{"compound": "CrCo2Zn2", "space_group": "I4/mmm", "system": "neutral Cr-on-Zn antisite, 25-atom cell, from the pure elements", "method": "SevenNet-0 (machine-learned potential)", "defect formation enthalpy ΔH_f [eV]": 0.33}
{"compound": "CaLaNi4In2", "space_group": "Pmm2", "system": "neutral Ca vacancy, 32-atom cell, from the pure elements", "method": "DFT (PBEsol)", "defect formation enthalpy ΔH_f [eV]": 2.72}
{"compound": "Hf₃Ir₂Mn", "space_group": "P4/mmm, no. 123", "system": "neutral Bᵢ, 24-atom cell, μ_i = μ_i(pure element)", "method": "DFT-LDA", "remark": "doubtful: it includes the strain energy of another functional's geometry", "defect formation enthalpy ΔH_f [eV]": -0.29}
{"compound": "Cr₄W", "space_group": "I4/m, no. 87", "system": "neutral Oᵢ, W-rich limit, 25-atom supercell", "method": "DFT (PBEsol)", "defect formation enthalpy ΔH_f [eV]": -0.86}
{"compound": "Pd₃PtSi₄Sr₂", "space_group": "C222, no. 21", "system": "neutral V_Pd (4-fold site), 30-atom cell, μ_i = μ_i(pure element)", "method": "r2SCAN+D3(BJ)+SOC", "remark": "doubtful: it includes the strain energy of another functional's geometry", "defect formation enthalpy ΔH_f [eV]": 1.95}
{"compound": "ordered HfAs₀.₅P₀.₅", "space_group": "R3m, no. 160", "system": "neutral Cᵢ, 52-atom cell, μ_i = μ_i(pure element)", "method": "hybrid DFT (HSE06)", "remark": "doubtful: it includes the strain energy of another functional's geometry", "defect formation enthalpy ΔH_f [eV]": 3.10}
{"compound": "Pd₂Si₂Zr", "space_group": "Cmc2₁, no. 36", "system": "neutral Pd_Si (5-fold site), 30-atom cell, μ_i = μ_i(pure element)", "method": "PET-OMat-S (machine-learned potential)", "defect formation enthalpy ΔH_f [eV]": 1.42}
{"compound": "Sc5Se4S", "space_group": "I4/m", "system": "neutral Sc-on-Se antisite, 30-atom cell, from the pure elements", "method": "DFT (r2SCAN)", "defect formation enthalpy ΔH_f [eV]": 6.39}
{"compound": "C₅GeSi₆", "space_group": "C222, no. 21", "system": "neutral Si_Ge, 48-atom cell, μ_i = μ_i(pure element)", "method": "hybrid DFT (HSE06)", "remark": "doubtful: the cell isn't fully relaxed", "defect formation enthalpy ΔH_f [eV]": -0.35}
{"compound": "ordered Mg₀.₅Zn₀.₅O", "space_group": "P4̄2₁m, no. 113", "system": "neutral Zn_Mg (site 2 of 2), 32-atom cell, μ_i = μ_i(pure element)", "method": "MACE-MPA-0 (machine-learned potential)", "defect formation enthalpy ΔH_f [eV]": 2.31}
{"compound": "BiCl₆Cu₂K", "space_group": "P1̄, no. 2", "system": "neutral V_Cu, 30-atom cell, μ_i = μ_i(pure element)", "method": "PET-OMat-S (machine-learned potential)", "defect formation enthalpy ΔH_f [eV]": 0.02}
{"compound": "SrMg5", "space_group": "P6/mmm", "system": "neutral H interstitial, 72-atom cell, Mg-rich", "method": "DFT (PBEsol)", "defect formation enthalpy ΔH_f [eV]": -0.26}